Calculated properties

1. CdPb3Zn2O6 (Cmm2), at the lattice parameters of CdSn3Zn2O6: r²SCAN+rVV10 average nearest-neighbor distance 2.066 Å, average nearest-neighbor distance at the 4-coordinate Pb site 2.289 Å